First-principles data

A Y atom (in C12H14Y; bonded to 10 C, and to 2 O of the surface) of the adsorbed product of the step O-H* + Y(MeCp)3 → O-Y(MeCp)2* + MeCpH on α-cristobalite SiO2(101) with 4.9 Q³ silanols/nm² (adsorbed at an areal density of 0.61/nm²) was studied in r2SCAN+rVV10 (remark: the product may have lower forms), where its shortest Y–C bond length equals 2.61 Å, its maximum bond distance r_max(Y–C) equals 2.73 Å, its shortest Y–O bond length to the surface equals 2.20 Å, its longest Y–O(surf) bond length equals 2.47 Å and its height relative to the topmost heavy atom of the surface before adsorption equals 1.5 Å.